We ran PBEsol on In2CS (space group #156) and found that its unit-cell parameter a is 3.785 Å and its c-axis length is 6.615 Å.

When a 2D form of Ge2IBr3 is calculated with PBEsol, the CBM depth below vacuum is 4.09 eV.

We ran RPBE on a neutral scandium monovacancy in YScCo4B4 (space group #123) (40-atom cell, from the pure elements) (remark: doubtful: it includes the strain energy of another functional's geometry) and found that its formation enthalpy is 4.22 eV.

When the (0001) facet of Ti3N2 (space group #167) (7.2 Å film) is calculated with r²SCAN, the surface formation energy is 3.09 J m⁻².

We ran r²SCAN on a 2D form of MoSSe (remark: doubtful) and found that its E_vac − E_VBM is 5.48 eV.

We ran r²SCAN on the (010) surface of TiTaSi4 (space group P2/c) (8.6 Å film) and found that its electron work function is 4.17 eV.

We ran PBEsol on Mg12Co5Ni (space group C222) and found that its atomic volume is 16.6 Å3/atom.

We ran PBE on a 2D form of Ga2SeS and found that its unit-cell parameter a is 3.732 Å, its mean nearest-neighbour distance is 2.437 Å, its geometric thickness (center to center of the outermost atoms) is 4.750 Å and its average bond length from Se to its 3 closest atoms is 2.476 Å.

When Be4Se3S (space group #215) is calculated with PBE, the low-frequency dielectric constant is 7.7.

We ran PW91 on a substitutional lead impurity at the indium site (site 1 of 2) in CaIn2Si2 (space group #99) (25% Pb) and found that its electronic DOS in a window of about ±0.4 eV centered on the Fermi energy is 0.212 states/eV per atom.

When a substitutional oxygen impurity at the carbon site in MgZrInC (space group #187) (1 in 8) is calculated with r²SCAN, the energy of substitution is -4.11 eV.

When the (001) facet of Ru2Al3 (space group #139) (7.1 Å film) is calculated with MACE-MPA-0 (machine-learned potential), the surface formation energy is 1.45 J m⁻².